PBE0-D3(BJ)//ωB97X-D3(BJ) gives gaseous Re(NH2)⁻ (sextet, anion of: amidorhenium) (remark: a structure keeps a stray imaginary mode) an E_elec(S = 3/2) − E_elec(S = 5/2) of 0.50 eV.

r²SCAN-D4//ωB97X-D3(BJ) gives gaseous OsO⁺ (sextet, cation of: osmium monoxide) (remark: a ground state's spin is unsure) an E_elec(S = 3/2) − E_elec(S = 5/2) of 0.12 eV.

PBE0-D3(BJ)//ωB97X-D3(BJ) predicts that gaseous FeCl2(CO)2⁺ (sextet, cation of: dicarbonyldichloroiron) (remark: a ground state's spin is unsure) has an E_elec(S = 3/2) − E_elec(S = 5/2) of 0.17 eV.

r²SCAN-D4//ωB97X-D3(BJ) gives gaseous CrS⁻ (sextet, anion of: chromium monosulfide) (remark: the quartet is spin-contaminated, so the true gap may differ much) an E_elec(S = 3/2) − E_elec(S = 5/2) of 0.72 eV.

r²SCAN-D4//ωB97X-D3(BJ) predicts that gaseous FeF (name: iron monofluoride) (remark: the quartet is spin-contaminated, so the true gap may differ much; a ground state's spin is unsure) has an E_elec(S = 3/2) − E_elec(S = 5/2) of 0.31 eV.

PBE0-D3(BJ)//ωB97X-D3(BJ) predicts that gaseous CoF2(NH2)⁺ (sextet, cation of: amidodifluorocobalt) (remark: the quartet is spin-contaminated, so the true gap may differ much; a ground state's spin is unsure) has an E_elec(S = 3/2) − E_elec(S = 5/2) of 0.11 eV.

B2GP-PLYP-D3(BJ)//ωB97X-D3(BJ) predicts that gaseous MoHF⁻ (sextet, anion of: fluorohydridomolybdenum) has an E_elec(S = 3/2) − E_elec(S = 5/2) of 0.60 eV.

B2GP-PLYP-D3(BJ)//ωB97X-D3(BJ) gives gaseous MoCl(OEt)⁻ (sextet, anion of: chloro(ethoxo)molybdenum) an E_elec(S = 3/2) − E_elec(S = 5/2) of 0.38 eV.

r²SCAN-D4//ωB97X-D3(BJ) gives gaseous Mo(CO)(PF3)⁺ (sextet, cation of: carbonyl(trifluorophosphine)molybdenum) (remark: a ground state's spin is unsure) an E_elec(S = 3/2) − E_elec(S = 5/2) of 0.01 eV.

PBE0-D3(BJ)//ωB97X-D3(BJ) predicts that gaseous MoMe2⁻ (sextet, anion of: dimethylmolybdenum) (remark: a ground state's spin is unsure) has an E_elec(S = 3/2) − E_elec(S = 5/2) of 0.11 eV.

r²SCAN-D4//ωB97X-D3(BJ) predicts that gaseous MoFCl⁻ (sextet, anion of: chlorofluoromolybdenum) has an E_elec(S = 3/2) − E_elec(S = 5/2) of 0.87 eV.

r²SCAN-D4//ωB97X-D3(BJ) predicts that gaseous Mo(NMe2) (name: (dimethylamido)molybdenum) has an E_elec(S = 3/2) − E_elec(S = 5/2) of 0.85 eV.

B2GP-PLYP-D3(BJ)//ωB97X-D3(BJ) gives gaseous Mo(CO)2⁺ (sextet, cation of: dicarbonylmolybdenum) an E_elec(S = 3/2) − E_elec(S = 5/2) of 0.13 eV.

ωB97M-V//ωB97X-D3(BJ) gives gaseous OsF2⁺ (sextet, cation of: osmium difluoride) an E_elec(S = 3/2) − E_elec(S = 5/2) of 0.19 eV.

PBE0-D3(BJ)//ωB97X-D3(BJ) predicts that gaseous RuI2⁺ (sextet, cation of: ruthenium diiodide) (remark: a ground state's spin is unsure) has an E_elec(S = 3/2) − E_elec(S = 5/2) of 0.00 eV.

ωB97M-V//ωB97X-D3(BJ) predicts that gaseous VCp⁻ (sextet, anion of: (cyclopentadienyl)vanadium) (remark: a ground state's spin is unsure) has an E_elec(S = 3/2) − E_elec(S = 5/2) of -0.10 eV.

B2GP-PLYP-D3(BJ)//ωB97X-D3(BJ) predicts that gaseous Mo(CO)(N2)⁺ (sextet, cation of: carbonyl(dinitrogen)molybdenum) has an E_elec(S = 3/2) − E_elec(S = 5/2) of 0.59 eV.

r²SCAN-D4//ωB97X-D3(BJ) predicts that gaseous Cr(CO)3⁻ (sextet, anion of: tricarbonylchromium) (remark: the quartet is spin-contaminated, so the true gap may differ much; a ground state's spin is unsure) has an E_elec(S = 3/2) − E_elec(S = 5/2) of 0.14 eV.

ωB97M-V//ωB97X-D3(BJ) predicts that gaseous Re(NMe2)⁺ (sextet, cation of: (dimethylamido)rhenium) (remark: a ground state's spin is unsure) has an E_elec(S = 3/2) − E_elec(S = 5/2) of -0.01 eV.

PBE0-D3(BJ)//ωB97X-D3(BJ) gives gaseous Mo(CO)(PMe3)⁺ (sextet, cation of: carbonyl(trimethylphosphine)molybdenum) an E_elec(S = 3/2) − E_elec(S = 5/2) of 0.15 eV.

PBE0-D3(BJ)//ωB97X-D3(BJ) predicts that gaseous FeBr2⁺ (sextet, cation of: iron dibromide) (remark: the quartet is spin-contaminated, so the true gap may differ much) has an E_elec(S = 3/2) − E_elec(S = 5/2) of 0.72 eV.

ωB97M-V//ωB97X-D3(BJ) predicts that gaseous MoMe(CO) (name: carbonyl(methyl)molybdenum) has an E_elec(S = 3/2) − E_elec(S = 5/2) of 0.31 eV.

ωB97M-V//ωB97X-D3(BJ) gives gaseous FeOBr (name: bromooxoiron) (remark: the quartet is spin-contaminated, so the true gap may differ much) an E_elec(S = 3/2) − E_elec(S = 5/2) of 0.18 eV.

ωB97M-V//ωB97X-D3(BJ) gives gaseous Fe(iPr-amd) (name: (N,N'-diisopropylacetamidinato)iron) (remark: the quartet is spin-contaminated, so the true gap may differ much; a ground state's spin is unsure) an E_elec(S = 3/2) − E_elec(S = 5/2) of 0.00 eV.